Computed values

Crystal  Symmetry  Case  Theory  Result
YLuO3  Pnma  +4.5% biaxial strain in the (001) plane  PET-OMAD-S+D3(BJ) (machine-learned potential)  strain energy per atom 34.59 meV atom⁻¹; ⟨σ∥⟩ (tension positive) 8.617 GPa
LuTi2Al4  I4/mmm  -  OFR2  DOS near EF (about ±0.4 eV) 0.872 states/eV per atom
MgYAg2Si2  P-3m1  -  PET-OMat-S (machine-learned potential)  elastic tensor component C44 26.30 GPa; Poisson's ratio (Voigt–Reuss–Hill average) 0.327; longitudinal acoustic velocity (polycrystalline average) 4.630 km s⁻¹; transverse elastic wave velocity in the polycrystal 2.347 km s⁻¹; Debye temperature ΘD from the average sound velocity 293.6 K
Ta2Mo3  R-3m  -  r2SCAN+SOC  formation enthalpy -0.19 eV per atom